When CrMoF$_7$ [P-1] is calculated with r2SCAN+U+rVV10, the enthalpy of formation is -2.84 eV atom⁻¹.
When CaRuSb$_2$Te$_6$ [Pmn2$_1$] is calculated with DFT (r2SCAN), the enthalpy of formation is -0.48 eV atom⁻¹.
When Sc3TiMnP5 [P3m1] is calculated with r2SCAN+rVV10, the enthalpy of formation is -1.36 eV atom⁻¹.
We ran r2SCAN+rVV10 on CuHg$_3$AlO$_5$ [P2$_1$] and found that its enthalpy of formation is -1.20 eV atom⁻¹.
We ran r2SCAN+U on Ni2MnGeO6 [R-3] and found that its enthalpy of formation is -1.66 eV atom⁻¹.
When Cu$_3$ZrO$_5$ [P-1] is calculated with r2SCAN+U, the enthalpy of formation is -1.75 eV atom⁻¹.
When BaGa$_3$SbO$_5$ [Pm] is calculated with DFT (r2SCAN), the enthalpy of formation is -1.98 eV atom⁻¹.
We ran r2SCAN+rVV10 on Hf$_3$MoAs$_6$ [Pm] and found that its enthalpy of formation is -0.73 eV atom⁻¹.